First-principles data

r²SCAN predicts that Ni adatom on CsCl-type NiAl(110), one per surface cell (periodic surface cell of 93 Å²) has a mean interatomic distance of bonded Al–Ni pairs linking added atoms and substrate of 2.42 Å and an average adsorbate–substrate Ni–Ni bond length of 2.27 Å. transition-state theory on optB88-vdW//r2SCAN+rVV10 gives the reaction OH* + AcOH → OAc* + H2O (AcOH = acetic acid) on methylated amorphous SiO2 (a model of SiOCH), with 2.8 Si-CH3 and 1.4 OH per nm² (1.45 nm² cell, gas at 10 Pa) (remark: r2SCAN+rVV10 missed its lab check on sticking probabilities; a lower, reacted state exists; one patch of a glass that a learned potential made; the slab may have a lower form) an Arrhenius activation energy referenced to the adsorbed state at 250 °C of 0.83 eV, a decadic logarithm of the rate coefficient in s⁻¹ for reaction out of the adsorbed state at 250 °C of 3.7, a log10 of the back-reaction rate constant in s⁻¹ at 250 °C of 8.2 and a log10 of the reactive uptake coefficient at 250 °C of -5.3. HSE06 gives a B-on-Ga substitution in ZnInGaO4 [No. 160] (ordered supercell, defect charge +2, B displaced from the lattice site after relaxation) an on-site force constant of B along the softest direction of 22.0 eV/Å², a B self-force constant in the principal direction of intermediate stiffness of 28.2 eV/Å² and an on-site IFC of B (stiffest axis) of 31.8 eV/Å². ωB97M-V/SMD//B3LYP-D4 with no outer waters predicts that the aqueous [CrF5(H2O)]²⁻ ion (six-coordinate octahedral, total spin 3/2) has a HOMO eigenvalue of -9.357 eV, a lowest unoccupied MO energy (orbital may be spatially diffuse) of 0.925 eV, a gas-to-solution transfer energy (continuum solvent model) of -957.6 kJ mol⁻¹ and a dipole moment μ about the centre of mass of 8.89 D. r2SCAN-D4//ωB97X-D3(BJ) gives the gas-phase abstraction SnCl2 + H → SnCl + HCl a 298 K reaction enthalpy of -25.1 kJ mol⁻¹. r2SCAN + transition-state theory with r2SCAN vibrations gives the Al surface vacancy on Al-terminated D0_22-Al3Hf(112) (lowest-energy displacement pattern found for the top atoms in the termination's own unit cell) (remark: this method missed its lab check on pure metals' adatoms; its lowest form is Hf vacancy plus Hf on Al's site) a log10 of the defect diffusion coefficient along [11-1] in cm²/s at 300 °C of -17.7, a log10 of the surface diffusion coefficient for mass transport times layer thickness, δD_s in cm³/s, at 100 °C along [11-1] for the stoichiometric crystal of -48.1, a log10 of the surface diffusion coefficient for mass transport times layer thickness, δD_s in cm³/s, at 300 °C along [11-1] for the stoichiometric crystal of -34.0 and a log10 of the surface diffusion coefficient for mass transport times layer thickness, δD_s in cm³/s, at 400 °C along [11-1] for the stoichiometric crystal of -30.1. rev-vdW-DF2 predicts that SiMe3Cl adsorbed on bare Mo(110) (coverage 0.89 per nm², intact) (remark: the same calculation in r2SCAN+rVV10 missed its lab check; at best metastable, as a reacted form is lower in r2SCAN+rVV10) has an adsorption energy, defined as E(adsorbate/surface) − E(surface) − E(free adsorbate) of -0.69 eV. r²SCAN gives a Zn atom (bonded to 4 O; 3.83 Å from the defect) at an O vacancy holding one H (charge +1; as H on metal; the missing O was bonded to 1 In, 1 Ga and 2 Zn; nearest metals Ga at 1.7 Å, Zn at 2.1 Å, Zn at 2.3 Å, In at 2.8 Å and Ga at 3.5 Å) in a-InGaZnO (In:Ga:Zn = 1:3:2) (remark: such values missed their lab check; a learned potential made the glass) a ⁶⁷Zn NMR quadrupolar coupling parameter C_Q of 25.3 MHz and a quadrupolar asymmetry of 0.47. r2SCAN+rVV10 predicts that adsorbed N2 on fluorinated monoclinic-phase HfO2(001) with a bridging F density of 7.6 nm⁻² (adsorbed as the whole molecule, 0.95 per square nanometre) (remark: one of several forms of this termination; the surface is metastable, as it has a lower form) has a shortest N(adsorbate)-Hf(surface) bond length of 2.54 Å and a largest N-N bond length change upon adsorption of -0.001 Å. PBE0-D3(BJ)//ωB97X-D3(BJ) predicts that the gas-phase dissociative electron attachment e⁻ + CCl3Br → CCl2Br⁻ + Cl (remark: not checked against measurements) has a minimum energy thermochemically required for the reaction at 0 K of 0.84 eV. HSE06 ΔSCF on r2SCAN geometries predicts that an O atom (of a hydroxyl; neighbours In at 2.12 Å (which has 6 O), In at 2.27 Å (4 O), In at 2.48 Å (6 O); H at 0.987 Å; 0.99 Å from the defect) at interstitial H (charge -1; as a hydroxyl; nearest metals In at 2.3 Å, Zn at 2.4 Å, In at 2.5 Å, Zn at 2.5 Å and In at 2.7 Å) in a-InGaZnO (In:Ga:Zn = 4:1:1) (remark: a learned potential made the glass; it may ionize in a larger cell; metals trap two of the electrons, and in HSE06 such forms are almost never as stable as charge +1; without the cell's charged background, about 0.2 eV higher per unit of positive charge) has a XPS chemical shift ΔE_b of the O 1s level relative to its mean in the defect-free film of 0.63 eV. r²SCAN gives a complex of a H interstitial and a substitutional S dopant in Si (charge +1, C3v symmetry, local vibrational mode: the 2nd highest of 2, a bend or wag of H across its bond to Si, 2-fold degenerate) a harmonic frequency shift on replacing the defect's hydrogen with deuterium of -225.4 cm^-1 and a harmonic frequency ratio r = ω(H)/ω(D) for deuterium substitution of the defect's hydrogen of 1.397. TASK gives an O vacancy near the interface of SiO2 on the (0001) and (000-1) faces of 4H-SiC (interface 2, 4H-SiC (000-1) (C face)/amorphous SiO2, d = 1.7 Å into the SiO2, site bonded to 2 Si atoms) (remark: one site in one model; one charge is only metastable; the same calculation in HSE06 missed its lab check) a -1/-2 trap level above the valence band edge of 4H-SiC of 3.44 eV. transition-state theory on rev-vdW-DF2//r2SCAN+rVV10 predicts that tetrakis(dimethylamido)hafnium adsorbed on a full inhibitor layer of butanal (bound by butanal → C4H7O* + ½ H2; 3.8 per nm²) on bare Ru(0001) (1.57 nm² cell, gas at 10 Pa) (remark: not checked against measurements; with estimated vibrations) has a log10 of the equilibrium fractional coverage by the intact molecule at 250 °C, ignoring reactions of -10.0. RPBE ΔSCF on r2SCAN+rVV10 geometries gives a C atom (bonded to 3 H and C) of intact adsorbed Pt(MeCp)Me3 on Ir(111), with a quarter layer of O in fcc hollows (2×2) (coverage 0.98 per nm²) (remark: its lab check passed, but had no case like this) a binding energy of the C 1s photoemission line (zero at the Fermi level, calibrated using one measured line) of 285.16 eV. LAK ΔSCF on r2SCAN geometries gives an O atom (of a hydroxyl; neighbours Ga at 1.91 Å (which has 4 O), Ga at 1.97 Å (5 O); H at 0.999 Å; 1.0 Å from the defect) at interstitial H (charge +1; as a hydroxyl; nearest metals Ga at 2.3 Å, Ga at 2.4 Å, Ga at 2.5 Å, In at 3.1 Å and In at 3.2 Å) in amorphous oxide of In and Ga in the atomic ratio 1:5 (remark: a learned potential made the glass; without the cell's charged background, about 0.2 eV higher per unit of positive charge) a XPS chemical shift ΔE_b of the O 1s level relative to its mean in the defect-free film of 1.70 eV.